Simulation summary

compound  space group  functional  remark  largest local moment [μ_B]  μ_0M_s [T]  energy change from FM to the most stable non-FM ordering [meV per magnetic atom]  lab value
Cr5 Cs1 Se8  Immm  DFT-r2SCAN  -  2.94  0.00  -3  -
MnI2  Pnnm  r2SCAN+U  -  4.61  0.00  -21  MnI2 (CdI2 type, P-3m1): ordered moment 4.6 μB (for Mn, helimagnetic phase)
Cr3 La5 O18 Tc3  P3  DFT-r2SCAN  -  2.27  0.00  -155  -
F7 Ga1 Li1 Mn1  Cc  r2SCAN+U  the magnetic order is undecided  3.28  0.43  0.0  -